Simulation summary

orthorhombic BaGeP [Pmma]
functional: r2SCAN+rVV10
reflectance at 450 nm: 27 %
reflectance at 550 nm: 30 %
reflectance at 633 nm: 31 %
reflectance at 650 nm: 31 %